DFT results

1. Re2Co2BeSi (Cmcm): r²SCAN G-modulus 194 GPa, Young's modulus 484 GPa
2. LaPtAu (Imma): r2SCAN+rVV10 G-modulus 40 GPa, Young's modulus 109 GPa